Computed values

## Pd3In (Pm-3m)
r2SCAN results
phonon-limited resistivity at 300 K along the most conductive direction (r2SCAN): 9.88 μΩ-cm
r2SCAN electrical resistivity anisotropy ratio (max/min): 1
Ziman resistivity ρe-ph at T = 77 K (r²SCAN): 1.90 μΩ-cm
temperature coefficient of the phonon-limited resistivity at 300 K in r2SCAN: 0.35 % per K
Drude mean free time of electrons at 300 K from the r2SCAN functional: 16.7 fs
r2SCAN plasma frequency: 5.44 eV